Simulation summary

CsCl-type NiAl bicrystal with Si-for-Al substitution at its Σ5 (310)[001] symmetric tilt boundary, areal solute density 1.29 atoms/nm² | RPBE (remark: not checked against measurements) | E_seg (best site, relative to the matching site in bulk NiAl, negative if bound): -0.25 eV